Crystal & Symmetry & System & Method & γ_surf [J/m2] \\
\hline
Na1 S3 Th2 & P3̄m1, No. 164 & (0001) surface & r²SCAN & 0.5 \\
RuSi & Pnma & (001) surface & GGA-PBEsol & 2.4 \\
Al1 I3 Mn1 & R3̄, No. 148 & (022̄1) surface & r²SCAN+U+rVV10 & 0.1 \\
O15 S2 Te3 & P1̄, No. 2 & (0 0 1) surface & r²SCAN+D4 & 0.1 \\